Task: estimate the r²SCAN+rVV10, from the optical spectrum result for orthorhombic zinc telluride (space group Cmcm).
Answer: plasma energy of the free electrons 3.86 eV

Task: estimate the r²SCAN+rVV10 result for PdAsPo (space group P213).
Answer: density 9.68 g/cm³, energy above competing phases 72 meV/atom, cohesive energy 3.55 eV/atom and states at Fermi level 0.46 per eV per atom

Task: estimate the r²SCAN result for monoclinic As5CuGa2Si2 (space group C2).
Answer: mean electron effective mass 0.19 m_e

Q: What does r²SCAN+rVV10 give for trigonal Br6Cu2RbRh (space group P-31m)?
A: The net magnetic moment is 0.00 μB/atom.

Q: What does r²SCAN give for BaNiSn2 (space group Cmcm)?
A: The mean absorption of a small sphere in water from 700 to 1350 nm is 9.5 μm² per μm³ and the mean absorption of a small sphere in water from 400 to 700 nm is 17.5 μm² per μm³.

Task: estimate the HSE result for trigonal Cl6Li2Se (space group P-31m).
Answer: calculated band gap 3.61 eV

Q: What does r²SCAN+rVV10 give for orthorhombic thorium ditelluride (space group Pnma)?
A: The volume is 31.5 Å³/atom.

Experimentally, PaO (Fm-3m) has a density of 13.439 g/cm³ (fcc).
Q: What does r²SCAN give for cubic protactinium monoxide (space group Fm-3m)?
A: The density is 13.78 g/cm³, the energy above competing phases is 309 meV/atom, the cohesive energy is 7.17 eV/atom and the states at Fermi level is 1.80 per eV per atom.